Calculated properties

low-density amorphous structure of InGaZnO₄ at 4.75 grams per cubic centimetre, In atom (bonded to 5 O; 3.21 Å from the defect) at interstitial H (charge +1; as a hydroxyl; nearest metals Ga at 2.5 Å, Ga at 2.5 Å, Zn at 2.6 Å, In at 2.9 Å and In at 3.2 Å) by HSE06 on r2SCAN geometries (remark: such values missed their lab check, which had only other elements; a learned potential made the glass; the structure isn't a minimum in HSE06) => ¹¹⁵In NMR quadrupolar coupling parameter C_Q 137 MHz